Compound	Case	Theory	Remark	Cu 2p3/2 BE (vs. E_F, one-point calibration to experiment) [eV]	Cu 2p3/2 BE shift from the substrate signal [eV]
bare Cu(111) slab	surface Cu atom (bonded to H and 9 Cu, and to B of the adsorbate; 0.1 Å above the adsorbate-free surface's top heavy atom; one of 3 alike) beside intact adsorbed BH3, adsorbed at a surface density of 1.14 × 10¹⁴ per cm²	PBEsol ΔSCF on r²SCAN+rVV10 geometries	its lab check passed, but had no case like this	932.86	0.04